Calculated properties

| Crystal | Symmetry | System | Method | Theoretical E_gap [eV] | expt. |
|---|---|---|---|---|---|
| Ta₄WRu₃ | P4/mmm | - | mBEEF | 0.00 | - |
| wurtzite beryllium oxide | P6₃mc | +2% uniaxial strain along [11-20] | HSE06 hybrid DFT | 9.35 | unstrained BeO (P63mc): band gap = 10.6 eV |
| Sn₄SSe₇ | P3m1 | - | optB86b-vdW | 0.62 | - |
| TiPd₃Au₂ | Cmmm | - | HSE06 hybrid DFT | 0.00 | - |
| Sc₂AuIn | P4/mmm | at 0.5 GPa | HISS | 0.00 | - |
| SrCaAu₂Ga₂ | P3̄m1 | +0.75% uniaxial strain along [1-100] | HSE06 hybrid DFT | 0.00 | - |
| NaAgIn₂Se₃Te | P1 | - | DD-PBE0 | 1.61 | - |
| SrCaCdAsSb | Cmc21 | - | HISS+SOC | 1.33 | - |
| Rb₄I₃BrF₄ | Amm2 | - | evGW0@PBEsol | 4.45 | - |
| Sr₃SeTe₂ | Immm | - | r2SCAN meta-GGA | 2.20 | - |
| AuS₂Cl | C222₁ | - | HSE06+D3 | 1.72 | - |
| thortveitite (Sc2Si2O7) | C2/m | -1.5% biaxial strain in the (100) plane | HSE06 hybrid DFT | 6.44 | - |
| Ni₂In₂SnSb | P4̄m2 | on the lattice of Au2In2SnSb | HSE06 hybrid DFT | 0.00 | - |
| Sc₂S | P6₃mc | - | HSE06 hybrid DFT | 0.00 | - |
| Nb₂WCN₂ | Amm2 | +3% shear strain between [010] and [001] | HSE12+SOC | 0.00 | - |
| BeZn₂SeTe₂ | P6₃mc | - | PBEsol+D3(BJ) | 0.81 | - |